{"formula": "free-standing slab model of the (101) surface of polar orthorhombic Pmn2_1 HfO₂ containing 5 cation layers", "case": "indexed on a 3.4 × 5.1 × 3.8 Å cell, bare, faces named by its polarization as cut", "xc": "r²SCAN+rVV10", "remark": "not checked against measurements", "parent-crystal ΔE vs. bulk monoclinic (P21/c) [meV per cation]": 109.9}
{"formula": "reaction RuO(EtCp)* → RuO* + (EtCp)* on Ru(10-15)", "xc": "harmonic transition-state theory on r²SCAN+rVV10//rev-vdW-DF2", "remark": "the same calculation in rev-vdW-DF2 missed its lab check on barriers; the barrier may be too low, as DFT didn't follow the whole path", "log10 of the rate constant of the forward reaction in s⁻¹ at 200 °C": 8.2, "log10 of the rate constant of the forward reaction in s⁻¹ at 300 °C": 9.0, "log10 of the rate constant of the forward reaction in s⁻¹ at 400 °C": 9.7, "log10 of the backward rate constant in site⁻¹ s⁻¹ at 300 °C and unit coverages": 6.3}
{"formula": "gas-phase silylation TS for MoO₂Cl₂ + Si₂H₆ → MoO₂(SiH₃)Cl + SiH₃Cl", "case": "singlet path", "xc": "ωB97X-D3(BJ)", "imag. freq. (abs. value) [cm⁻¹]": 170, "sum of Hirshfeld charges on the atoms of the first reactant [e]": -0.23}
{"formula": "thermal IrAl ALD sequence IrH(PF₃)₄/purge/Al(CH₃CH(CH₂)CH₃)3/purge on Al/Ir-terminated IrAl(110)", "case": "doses: 10 Pa for 2 s then 100 Pa for 10 s, with 5 s purges", "xc": "a mean-field microkinetic model on optB88-vdW//rev-vdW-DF2 (worse than guessing on published processes)", "remark": "this model missed its lab check; growth from the precursor alone may be false; no growth of IrAl, with solid C favoured; that may be false, as this functional puts deposition too far uphill; not yet steady", "net growth per cycle (GPC) of Al at 400 °C [atoms/nm²]": 0.056, "net growth per cycle (GPC) of Ir at 400 °C [atoms/nm²]": 0.00}
{"formula": "monoclinic ZrO₂", "case": "Mn at an interstitial site (Mnᵢ), in the lowest form on its migration path", "xc": "DFT (PBEsol)", "remark": "a rival form or path lies close; not checked against measurements", "trace of the relaxation volume tensor for q = +3, E_F at the VBM [Å^3]": 6.8, "defect relaxation volume in charge state +3 at E_F = E_CBM [Å^3]": 9.7}
{"formula": "gaseous TiCl4(OMe2)", "case": "name: tetrachloro(dimethyl ether)titanium", "xc": "ωB97X-D3(BJ)", "charge on the Ti atom from Hirshfeld population analysis (HPA) [e]": 0.39, "lowest net atomic charge on Cl from Hirshfeld population analysis [e]": -0.16, "highest Hirshfeld charge on any Cl atom [e]": -0.14, "Hirshfeld charge on the dimethyl ether ligand [e]": 0.18}
{"formula": "antiperovskite La3InN", "sg": "Pm-3m", "case": "r2SCAN structure", "xc": "DFT (PBEsol)", "remark": "without dispersion, so weakly bound layers or chains may lie too far apart", "product of bulk resistivity and electron mean free path, ρ₀λ, for constant mean free path [×10⁻¹⁶ Ω m²]": 21.1}
{"formula": "α-GeSe", "case": "substitutional F on the Se site (F(Se))", "xc": "r²SCAN+rVV10 with HSE06 band edges", "remark": "unreliable, as a larger cell changes the relaxation energy greatly; this method missed its lab check on levels", "relaxation energy for electron capture in charge state 0 [eV]": 0.46}
{"formula": "hydroxylated alpha-Al₂O₃ (0001) carrying 15.3 × 10¹⁴ bridging OH/cm²", "case": "band of the O-H stretch of OH bonded to two Al (the lower in wavenumber of 2 such; one mode per cell) at the reacting site before the step O-H* + SiMe3Cl → O-SiMe3* + HCl, 1.4 nm² cell", "xc": "DFT (PBEsol)", "remark": "such values missed their lab check in r2SCAN+rVV10", "harmonic frequency ω [cm⁻¹]": 3674}
{"formula": "amorphous Si3N4 with 4.3 F and 4.3 NH per nm²", "case": "etch step (*N)2SiF2 + CH3F(g) → (*N)SiF3 + *N(CH3) (CH3F breaking the Si-N back bond; once the site has reacted with 1 HF), at the Si that starts bonded to F at 1.58, F at 1.58, N at 1.72 and N at 1.74 Å, whose 1.72 Å bond breaks, 1.16 nm² cell", "xc": "RPBE//r²SCAN+rVV10", "remark": "not checked against measurements; one patch of a glass that a learned potential made; one site of one small amorphous model; the surface is metastable, as it has a lower form", "reactant adsorption energy (negative if bound) [eV]": 0.05, "reaction energy at the most favourable site found (product relative to separated reactants) [eV]": -0.78}
{"formula": "COH* dissociation to OH* + C* on MnP-type RhSi(011) (Si termination, b < a < c setting)", "xc": "optB88-vdW//rev-vdW-DF2", "remark": "the same calculation in rev-vdW-DF2 missed its lab check", "forward barrier E_a,fwd, referenced to the adsorbed reactant [eV]": 0.93}
{"formula": "gas-phase reaction WF5(OMe) → WF5 + OMe", "xc": "CCSD(T)//PBE0-D3(BJ)", "remark": "not checked against measurements", "enthalpy of bond dissociation at 298 K [kJ mol⁻¹]": 389.3}
{"formula": "bare Ru(0001) vs. amorphous Si₃N₄ (4.3 nm⁻² NH₂, 4.3 nm⁻² NH)", "case": "initial uptake of tetrakis(dimethylamido)titanium after the inhibitor bis(dimethylamino)dimethylsilane (100 Pa; a full layer wherever it stays), precursor at 10 Pa", "xc": "transition-state theory on rev-vdW-DF2//r²SCAN+rVV10 (no better than guessing on published processes)", "remark": "this method missed its lab check on sticking probabilities; first steps on ideal surfaces, not a film's selectivity; one patch of a glass that a learned potential made; the slab has a lower form; this approach missed its lab check on selectivity; uptake on Ru(0001) may be too high", "log10 of the ratio of the uptake rate on Ru(0001) to that on Si₃N₄ at 150 °C": -14.9, "log10 of the ratio of the uptake rate on Ru(0001) to that on Si₃N₄ at 250 °C": -12.6, "log10 of the ratio of the uptake rate on Ru(0001) to that on Si₃N₄ at 350 °C": -11.0}
{"formula": "gaseous [Zr(NHMe)4]2", "xc": "PBE0-D3(BJ)", "shortest centre–ligand Zr–N bond length [Å]": 2.063, "maximum Zr-N distance between the central atom and its ligands [Å]": 2.600, "intrinsic atomic orbital (IAO) charge of the central Zr atom [e]": 1.42, "net Bader charge on the Zr center [e]": 2.47, "M···M distance (M = central atom) [Å]": 3.228}
{"formula": "Br/Si(001)-(2×1), Br-covered everywhere but the reaction site", "case": "reaction GeH4(g) → GeH3* + H* (dissociative adsorption) at the two atoms of one dimer (bare Si and bare Si), 2.36 nm² cell", "xc": "RPBE//r²SCAN+rVV10", "remark": "r2SCAN+rVV10 missed its lab check on barriers", "surface reaction barrier from the adsorbed reactant, E_act [eV]": 0.24, "saddle-point energy relative to the separated reactants [eV]": 0.25, "reverse barrier [eV]": 1.89}
{"formula": "wurtzite Al₀.₇₅Sc₀.₂₅N:Zn (18.8% of cation sites) with compensating N vacancies (6.25% of N sites)", "case": "stress-free, one quasi-random Al27Sc12Zn9N45 cell", "xc": "DFT (PBEsol)", "ε_⊥^S (static, E ⊥ c)": 9.81, "static dielectric constant parallel to c at constant strain, ε_∥^S": 14.19}
{"formula": "SiO₂ (amorphous, 4.1 surface OH per nm²)", "case": "surface O atom (bonded to H and Si, and to Hf of the adsorbate; donating an H bond to O; 1.3 Å below the adsorbate-free surface's top heavy atom; one of 2 alike) beside intact adsorbed HfCl4, coverage 0.69 per nm²", "xc": "r²SCAN ΔSCF on r²SCAN+rVV10 geometries", "remark": "its lab check passed, but had no case like this; one small patch, and a learned potential made the glass; the surface is metastable, as it has a lower form", "E_B(O 1s) (adsorbate-free surface E_vac = 0, calibrated to one experimental line) [eV]": 539.11, "O 1s chemical shift referenced to the substrate's own O 1s line [eV]": 0.90, "initial-state contribution to the O 1s core-level shift relative to the substrate peak [eV]": 0.89, "O 1s XPS shift due to final-state effects, measured from the substrate's own peak [eV]": 0.01}
{"formula": "polar orthorhombic (Pca21) HfO₂ with Lu on 18.8% of the cation sites and compensating vacancies on 4.69% of the O sites", "case": "stress-free, one quasi-random Hf26Lu6O61 cell", "xc": "DFT (r2SCAN)", "remark": "not checked against measurements; the polar phase is strongly distorted; a more distorted form of the stress-free polar phase is lower", "ε_∞ (mean)": 4.52}
{"formula": "gas-phase dissociative electron attachment e⁻ + ZnMe(NCO) → Zn(NCO) + CH3⁻", "xc": "CCSD(T)//ωB97X-D3(BJ)", "remark": "not checked against measurements", "thermodynamic energy threshold E_thr at 0 K [eV]": 3.36}
{"formula": "wurtzite ZnO with Se on 8.33% of the anion sites", "case": "stress-free, Zn48O44Se4 cell", "xc": "DFT (LDA)", "remark": "not checked against measurements", "a lattice parameter [Å]": 3.244, "lattice constant c [Å]": 5.248}
{"formula": "N at a Σ17(530)[001] STGB of bcc Mo", "case": "one solute atom per 0.87 nm²", "xc": "RPBE", "remark": "only its sign in r2SCAN was checked against measurements", "solute-induced change in the work of separation per solute atom in the Rice-Wang model, lowest-energy site on either fracture surface (negative = embrittling) [eV]": -0.82}
{"formula": "the gas-phase dissociative electron attachment e⁻ + CF3CHO → CF2CHO + F⁻", "case": "parent molecule: trifluoroacetaldehyde", "xc": "B2GP-PLYP-D3(BJ)//ωB97X-D3(BJ)", "remark": "not checked against measurements", "thermodynamic energy threshold E_thr at 0 K [eV]": 1.45}
{"formula": "rutile SnO2", "sg": "P42/mnm", "case": "K on Sn's site", "xc": "hybrid DFT (HSE06)", "full width at half maximum of the emission band at room temperature for hole capture at charge -2 [eV]": 0.54}
{"formula": "anatase TiO2 with 2 Al for Ti and 2 interstitial H in 8 formula units", "case": "lowest arrangement found, stress-free, space group P21, the ideal anatase cell's axes a ≤ b", "xc": "DFT (LDA)", "remark": "not checked against measurements", "unit cell parameter a [Å]": 3.675, "lattice constant b [Å]": 3.675, "lattice parameter c [Å]": 9.560, "formula unit volume V_fu [Å^3]": 32.28, "maximum deviation from 90° of the angles between lattice vectors [degrees]": 0.2}
{"formula": "the gas-phase reaction Pt(tfac)2 → Pt(tfac) + tfac", "case": "tfac: trifluoroacetylacetonato", "xc": "ωB97M(2)//PBE0-D3(BJ)", "remark": "not checked against measurements", "enthalpy of bond dissociation at 298 K [kJ mol⁻¹]": 485.0}
{"formula": "Ni(111) with adsorbed CH₃NC(CH₃)NCH₂", "xc": "detailed balance with unit sticking on rev-vdW-DF2", "remark": "this method missed its lab check on binding energies", "log10 of the desorption rate constant in s⁻¹ at 200 °C": -8.2, "log10 of the desorption rate constant in s⁻¹ at 300 °C": -3.5, "log10 of the desorption rate constant in s⁻¹ at 400 °C": -0.3}
{"formula": "SiC", "sg": "P6₃mc, no. 186", "case": "(101̄0) inversion domain boundary with the Holt structure, after sliding sideways from the ideal structure, repeated every 30 Å", "xc": "HSE06 on r²SCAN geometries", "remark": "not checked against measurements; a shift away from the gap comes only from the repetition", "calculated bandgap narrowing [eV]": 0.664, "valence band maximum relative to that of the perfect crystal [eV]": 0.668, "conduction band offset relative to the perfect crystal (positive upward) [eV]": 0.004}
{"formula": "second transition state in the aqueous cleavage of the Si-Si bond of Si(SiH3)(OH)F-SiH3 (a cluster model of silicon) by water", "case": "3 further explicit waters, in pure water, associative path; at this point: Si-Si breaks and 3 H transfers", "xc": "ωB97M-V/SMD//B3LYP-D4", "Si-Si Wiberg bond order (bond to the leaving group)": 0.07, "IAO atomic charge at the Si centre [e]": 1.56, "IAO-derived partial atomic charge on the Si being displaced [e]": -0.29}
{"formula": "amorphous InGaZnO₄ with a low mass density of 4.75 g cm⁻³", "case": "In atom (bonded to 5 O; to 6 O without the defect; 2.54 Å from the defect) at an O vacancy holding one H (charge +1; as H on metal; the missing O was bonded to 2 In, 1 Ga and 1 Zn; nearest metals Ga at 2.0 Å, In at 2.0 Å, In at 2.5 Å, Zn at 2.8 Å and Zn at 3.5 Å)", "xc": "DFT (r2SCAN)", "remark": "not checked against measurements; a learned potential made the glass; without the cell's charged background, about 0.2 eV higher per unit of positive charge; with the core hole its sign may differ", "initial-state indium 1s core-electron binding energy minus its mean value in the film without defects [eV]": 0.35, "defect-induced initial-state shift in the In 1s binding energy of the same atom [eV]": 0.58}
{"formula": "the reaction NH2NH* → NH2* + NH* on Hf/N-terminated HfN(100)", "xc": "rev-vdW-DF2", "remark": "this method missed its lab check; the program warned about an electronic state", "forward barrier E_a,fwd, referenced to the adsorbed reactant [eV]": 0.67}
{"formula": "bare TiSi₂ (C54) (001)", "case": "MoO2Cl2 adsorbed on a full inhibitor layer of butanethiol (bound by BuSH → C4H9S* + H*; 5.1 per nm²), 1.57 nm² cell", "xc": "transition-state theory on rev-vdW-DF2//r²SCAN+rVV10", "remark": "not checked against measurements; the slab has a lower form; with estimated vibrations", "log10 of the first-order rate constant for molecular desorption in s⁻¹ at 250 °C": 12.3}
{"formula": "a regular Al-O bond near the interface of amorphous Al2O3 on amorphous In3GaZn2O8", "case": "0.0 Å into the amorphous Al2O3 from interface 1, total charge 0, reaction: among the atoms of Al-O + H2, a step that breaks In-O, In-O, Zn-O, O-Al, O-Al, Al-O and H-H and forms Ga-H, Ga-O, In-H, Zn-O, Zn-O, O-Al, O-H and Al-O", "xc": "hybrid DFT (HSE06)", "remark": "one path at one site in one model; may include a change elsewhere in the stack; not checked against measurements", "ΔE_IS vs. neutral site + H₂(g) [eV]": 0.76, "relative energy of the final state (zero: separated neutral site and H₂ gas molecule) [eV]": 1.12}